Computed values

When Cd3AgCu3Co in P4mm is calculated with r²SCAN (remark: not the ground state), the net magnetic moment μ is 0.2 μB/atom.
When Lu2HfSiO7 in Cm is calculated with RPBE, the ΔHf is -3.2 eV per atom.
We ran SCAN on Bi2LaO4Br in P4/mmm (remark: doubtful: it includes the strain energy of another functional's geometry) and found that its ΔHf is -2.1 eV per atom.
We ran PBE+D3(BJ) on ordered In0.5Ga0.5Se in P-6m2 and found that its ρ_calc is 5.320 g/cm³, its mean nearest-neighbor separation is 2.557 Å, its cell parameter a is 3.899 Å, its unit-cell parameter c is 16.24 Å and its mean Se-site bond distance (CN = 3) is 2.573 Å.
When monoclinic Ag2CO3 (-2.4% strain applied along the [010] axis) is calculated with PBEsol, the elastic strain energy is 2.197 meV/atom and the stress along the uniaxial loading direction (positive for tension) is -2.275 GPa.
When Pb2Fe2LaCe in P4mm is calculated with PBEsol (remark: doubtful), the near-Fermi-level density of states (DOS, window half-width ≈ 0.2 eV) is 1.861 states/eV per atom, the spin polarization near the Fermi level is -49.61 % and the largest single-site spin moment (m_max) is 1.926 Bohr magnetons.
When Zr6Ba2BCl17 in I4/m ((110) in-plane biaxial strain of +2.4%, no out-of-plane cell relaxation) is calculated with PBEsol, the elastic strain energy is 3.342 meV/atom and the half-trace of the in-plane stress tensor (compression negative) is 1.211 GPa.
When La4AgAuCu2Se8 in P2 (+3% uniaxial strain along [010], other dimensions held) is calculated with PBEsol, the theoretical minimum direct energy gap is 1.034 eV.